compound & symmetry & system & functional & remark & result \\
\hline
YNiIn (10-10) surface & P-62m & 6.4 Å thick layer & WC & doubtful & density of states within about 0.2 eV of the Fermi energy 1.001 states/eV per atom \\
Ti2RhSi2 & P4/mbm & (100) surface, 12.2 Å film & optB86b-vdW & - & density of states within about 0.2 eV of the Fermi energy 0.603 states/eV per atom \\
ScIrSn (10-10) surface & P-62m & 6.5 Å thick layer & r²SCAN+D3(BJ) & - & density of states within about 0.2 eV of the Fermi energy 0.624 states/eV per atom \\
Cs2BiF6 & Fm-3m & (111) surface, 5.4 Å film & r²SCAN+SOC & doubtful: the average over energy may be far from the value at the Fermi level itself, and can even change the other way & density of states within about 0.2 eV of the Fermi energy 0.551 states/eV per atom \\
MgAg$_{2}$Cu (100) surface & I-4m2 & 3.9 Å thick layer & DFT-HSE06 & - & density of states within about 0.2 eV of the Fermi energy 0.338 states/eV per atom \\
Zr$_{3}$SnN (100) surface & Cmcm & 3.4 Å thick layer & DFT-r2SCAN & - & density of states within about 0.2 eV of the Fermi energy 0.694 states/eV per atom \\
Nb2W & I4/mmm & (001) surface, 14.6 Å film & DFT-r2SCAN & - & density of states within about 0.2 eV of the Fermi energy 0.975 states/eV per atom \\
Ni$_{7}$Cu$_{2}$ (10-10) surface & P-62m & 5.9 Å thick layer & DFT-HSE06 & - & density of states within about 0.2 eV of the Fermi energy 0.287 states/eV per atom; near-E$_{F}$ spin polarization -11.44 %; largest single-site spin moment (m$_{max}$) 0.978 μ_B \\
YPd$_{2}$Ga (110) surface & Pnma & 7.6 Å thick layer & DFT-PBEsol & - & density of states within about 0.2 eV of the Fermi energy 0.532 states/eV per atom \\
InTeS (001) surface & Cmcm & 14.2 Å thick layer & DFT-HSE06 & - & density of states within about 0.2 eV of the Fermi energy 0.234 states/eV per atom \\
BaAgCuSb$_{2}$ (100) surface & P4/nmm & 7.1 Å thick layer & DFT-r2SCAN & - & density of states within about 0.2 eV of the Fermi energy 0.449 states/eV per atom \\
L10 VPt & - & - & rMGGAC & - & density of states within about 0.2 eV of the Fermi energy 0.727 states/eV per atom; Fermi-surface average of v$_{F}$ 4.158 10⁵ m/s \\
PtNi$_{3}$Al$_{6}$ (11-20) surface & P3m1 & 8.1 Å thick layer & HISS & - & density of states within about 0.2 eV of the Fermi energy 0.292 states/eV per atom \\
Ni$_{4}$Au$_{2}$Sn$_{7}$ & - & (001)-oriented film, ≈8-Å-thick layer, indices in the ordered crystal's lattice basis & HSEsol & - & density of states within about 0.2 eV of the Fermi energy 0.490 states/eV per atom \\
Hf$_{2}$Ni$_{4}$ZnIn & P-3m1 & - & DFT-r2SCAN & - & density of states within about 0.2 eV of the Fermi energy 0.655 states/eV per atom \\
Ca$_{4}$AuSnN$_{2}$ (010) surface & Amm2 & 7.0 Å thick layer & DFT-HSE06 & - & density of states within about 0.2 eV of the Fermi energy 0.254 states/eV per atom \\
Mn3FeNi2 & P4/mmm & (110) surface, 6.0 Å film & HISS & - & density of states within about 0.2 eV of the Fermi energy 0.209 states/eV per atom; near-E$_{F}$ spin polarization 19.78 %; largest single-site spin moment (m$_{max}$) 4.221 μ_B \\
ScPd6Sn2 & P-62m & - & r²SCAN+SOC & - & density of states within about 0.2 eV of the Fermi energy 0.273 states/eV per atom \\
Co2Pt2Cu & Imm2 & - & GAM & - & density of states within about 0.2 eV of the Fermi energy 1.083 states/eV per atom; near-E$_{F}$ spin polarization -70.94 %; largest single-site spin moment (m$_{max}$) 1.990 μ_B \\
Ti$_{5}$NbRu$_{6}$ (001) surface & Immm & 6.5 Å thick layer & r²SCAN+SOC & - & density of states within about 0.2 eV of the Fermi energy 0.707 states/eV per atom \\
LaNi$_{2}$In & R-3m & - & MS-PBEl & - & density of states within about 0.2 eV of the Fermi energy 0.740 states/eV per atom; Fermi-surface average of v$_{F}$ 3.982 10⁵ m/s \\
ZrNb$_{2}$Mo$_{2}$ & - & (001)-oriented film, around 9 Å in thickness, indices relative to the ordered structure's axes, outermost Mo exchanged for Ta & DFT-PBEsol & - & density of states within about 0.2 eV of the Fermi energy 1.195 states/eV per atom \\
MoPt2Si2Ge & - & (010) film, about 9 Å thick (on the ordered crystal's own axes), with V for the outermost Si & DFT-r2SCAN & - & density of states within about 0.2 eV of the Fermi energy 0.615 states/eV per atom \\
TaPd$_{3}$ (100) surface & Pmmn & 11.3 Å thick layer & rMS-RPBEl & - & density of states within about 0.2 eV of the Fermi energy 0.516 states/eV per atom \\
WPtAu (100) surface & P4/nmm & 4.2 Å thick layer & BLYP & doubtful & density of states within about 0.2 eV of the Fermi energy 0.757 states/eV per atom \\
PdSe$_{2}$ & - & (11-20)-oriented film, approximately 8 Å thick, with Mo on the outermost Pd sites & HISS & - & density of states within about 0.2 eV of the Fermi energy 0.356 states/eV per atom \\
Hf3AuCu2Zn3 & P-62m & (10-10) surface, 12.0 Å film & DFT-PBEsol & - & density of states within about 0.2 eV of the Fermi energy 0.899 states/eV per atom \\
Co$_{2}$AgCu & I4/mmm & - & DFT-HSE06 & - & density of states within about 0.2 eV of the Fermi energy 0.266 states/eV per atom; near-E$_{F}$ spin polarization -18.29 % \\
LaRhSi (001) surface & P2$_{1}$3 & 9.5 Å thick layer & DFT-PBEsol & - & density of states within about 0.2 eV of the Fermi energy 0.756 states/eV per atom \\
Rh$_{2}$Ga$_{2}$Ge (10-10) surface & P-3m1 & 3.6 Å thick layer & N12 & - & density of states within about 0.2 eV of the Fermi energy 0.672 states/eV per atom \\
MoRuIrO$_{6}$ (11-20) surface & P3m1 & 6.9 Å thick layer & r²SCAN+rVV10 & doubtful & density of states within about 0.2 eV of the Fermi energy 0.107 states/eV per atom; near-E$_{F}$ spin polarization 88.86 %; largest single-site spin moment (m$_{max}$) 1.204 μ_B \\
NiAgCu5 & R3m & - & WC & - & density of states within about 0.2 eV of the Fermi energy 0.461 states/eV per atom; near-E$_{F}$ spin polarization -15.52 %; largest single-site spin moment (m$_{max}$) 0.235 μ_B \\